Q: What does MACE-MPA-0 (machine-learned potential) give for La1 O1 P1 Pt1 in P4/nmm (remark: doubtful: it relaxed to a cell whose proportions differ from the given one's by over 8%)?
A: The lowest optical phonon at the zone centre (negative if imaginary) is 43.09 cm⁻¹.

Q: What does HISS give for CrCo4Ga3 in P4/mmm (at 12 GPa)?
A: The computed band gap is 0.00 eV.